- FeSi2 in Cmce, (110) surface, no spin: r2SCAN surface energy 1.91 J/m2
- Ba3Lu4O9 in R32, (01-15) surface: r2SCAN surface energy 1.11 J/m2
- (105)-oriented MnCoGa surface in I4mm, tetragonal: r2SCAN surface energy 1.77 J/m2
- (10-13)-oriented Ti6Ge2C surface in P-3m1, trigonal: r2SCAN surface energy 2.06 J/m2